Simulation summary

WC predicts that SnSe in No. 186 (remark: doubtful: it includes the strain energy of another functional's geometry) has a total-energy difference E − E_I4/mmm of 107.9 meV atom⁻¹.
HSE12 predicts that CaO2 in Fm-3m (remark: doubtful: it includes the strain energy of another functional's geometry) has a total-energy difference E − E_I4/mmm of 1368 meV atom⁻¹.